DFT results

barium monosilicide (Cmcm), (001) slab, thickness t = 22.5 Å by PBE → density of states at the Fermi level 0.291 states/eV per atom